Task: estimate the DFT-r2SCAN result for migration of the Mg interstitial in orthorhombic zirconium disilicide (space group Cmcm) (unit cell chosen so that c < a < b) (remark: not checked against measurements).
Answer: migration barrier within the (010) plane 1.24 eV, migration barrier in all three dimensions 2.03 eV and formation energy of the highest transition state for Mg migration, referenced to bulk Mg 4.48 eV

Q: What does RPBE give for the Si vacancy in the terminating Si layer of C49 TiSi2(021) (lowest-energy surface reconstruction found within the (1×1) cell) (remark: the same calculation in r2SCAN missed its lab check on pure metals' adatoms; its lowest form is 2 × Si vacancy plus Si adatom; a lower path may exist; may depend on the cell's size; uses lower magnetic states in which it wasn't relaxed)?
A: The migration barrier perpendicular to [100] is 1.37 eV, the activation energy Q for diffusion transverse to [100], formation plus migration, at exact stoichiometry and 300 °C is 1.76 eV and the ΔE_mig (⊥ [100], relative to lowest metastable state on path) is 1.23 eV.

Task: estimate the DFT-r2SCAN result for diffusion of Al-site Zn via Al vacancies in theta-alumina (path: the lowest for long-range travel along one line, charge -4) (remark: the pair may not be bound; not checked against measurements).
Answer: migration energy barrier 2.23 eV

Task: estimate the optB86b-vdW on r2SCAN geometries result for vacancy-mediated Cr diffusion in cubic tungsten (space group Pm-3n) (substitutional on the W site, paired with V_W) (remark: not checked against measurements).
Answer: diffusion barrier along [100] 2.60 eV, upper bound on the migration barrier for three-dimensional diffusion 2.63 eV, highest saddle-point energy for solute jumps, relative to the most stable solute–vacancy pair 2.60 eV and impurity–vacancy binding energy (positive if attractive) -0.03 eV

Task: estimate the DFT-PBEsol result for diffusion of B interstitials along the Σ3 (112) symmetric tilt boundary with [1-10] tilt axis in CsCl-type RuAl (remark: not checked against measurements).
Answer: migration energy barrier in the [1-10] direction 1.87 eV, migration energy barrier in the [11-1] direction 2.56 eV, minimum migration barrier over directions, relative to the bulk value 0.50 eV and migration barrier in the easiest direction minus the bulk's, plus the segregation energy -0.86 eV

Q: What does optB86b-vdW on r2SCAN geometries give for Ni migration by the vacancy mechanism in Ti2CN (space group I41/amd) (an ordered alloy, on Ti's site, paired with a vacancy of Ti) (remark: not checked against measurements; activation energies built on it missed their lab check)?
A: The diffusion barrier along [010] is 3.34 eV, the upper bound on the migration barrier for three-dimensional diffusion is 3.34 eV and the highest saddle-point energy for solute jumps, relative to the most stable solute–vacancy pair is 1.11 eV.

Task: estimate the RPBE on r2SCAN geometries result for Ir migration by the interstitial mechanism in V2AlC (space group P63/mmc) (remark: not checked against measurements).
Answer: migration barrier within the (001) plane 0.15 eV, upper bound on the migration barrier for three-dimensional diffusion 5.76 eV and formation energy of the highest transition state for Ir migration, referenced to bulk Ir 2.32 eV

Task: estimate the DFT-r2SCAN result for migration of the Mo interstitial in hexagonal gallium nitride (path: the lowest for long-range travel within one plane, charge +2) (remark: not checked against measurements).
Answer: migration energy barrier 1.36 eV

Task: estimate the DFT-r2SCAN result for vacancy-mediated Ta diffusion in cubic hafnium carbide (space group Fm-3m) (substitutional on the Hf site, paired with V_Hf) (remark: not checked against measurements; activation energies built on it missed their lab check).
Answer: migration barrier in all three dimensions 6.45 eV and highest saddle-point energy for solute jumps, relative to the most stable solute–vacancy pair 6.45 eV

Task: estimate the PBEsol on r2SCAN geometries result for Ca migration by the vacancy mechanism in ZrB2 (space group P6/mmm) (on Zr's site, paired with a vacancy of Zr) (remark: not checked against measurements; activation energies built on it missed their lab check).
Answer: migration barrier within the (001) plane 5.75 eV, upper bound on the migration barrier for three-dimensional diffusion 8.43 eV and highest saddle-point energy for solute jumps, relative to the most stable solute–vacancy pair 3.55 eV

Q: What does optB86b-vdW on r2SCAN geometries give for migration of the Mn interstitial in cubic ruthenium monosilicide (space group Pm-3m) (remark: not checked against measurements)?
A: The migration barrier in all three dimensions is 0.17 eV, the formation energy of the highest transition state for Mn migration, referenced to bulk Mn is 5.88 eV, the relative energy of the true interstitial configuration, referenced to the most stable configuration with the atom on a host site is 0.00 eV and the activation energy for migration as a true interstitial, with no stop on a host atom's site is 0.17 eV.

Q: What does DFT-r2SCAN give for diffusion of the pair of substitutional Ti and a vacancy on Al sites in bulk L12 Al3Sc (remark: not checked against measurements; not relaxed in its magnetic state)?
A: The activation energy for migration is 1.16 eV.

Q: What does DFT-PBEsol give for diffusion of Y-site Zn via Y vacancies in cubic yttrium oxide (space group Ia-3) (path: the lowest for long-range travel, charge -4) (remark: the pair may not be bound; not checked against measurements)?
A: The migration energy barrier is 2.30 eV.

Q: What does DFT-r2SCAN give for diffusion of the O interstitial or interstitialcy along the Σ13 (510)[001] symmetric tilt grain boundary in rock-salt TiN (remark: not checked against measurements)?
A: The migration energy barrier in the [001] direction is 1.11 eV, the migration energy barrier in the [1-50] direction is 4.93 eV, the minimum migration barrier over directions, relative to the bulk value is 0.05 eV and the migration barrier in the easiest direction minus the bulk's, plus the segregation energy is -6.08 eV.

Q: What does RPBE on r2SCAN geometries give for Hf migration by the vacancy mechanism in Nb4N3 (space group I4/mmm) (on Nb's site, paired with a vacancy of Nb) (remark: not checked against measurements; activation energies built on it missed their lab check)?
A: The migration barrier within the (001) plane is 3.76 eV, the upper bound on the migration barrier for three-dimensional diffusion is 4.19 eV and the highest saddle-point energy for solute jumps, relative to the most stable solute–vacancy pair is 3.05 eV.

Q: What does DFT-r2SCAN give for diffusion of the pair of substitutional S and a vacancy on Si sites in bulk C11b MoSi2 (remark: not checked against measurements)?
A: The activation energy for migration is 1.15 eV.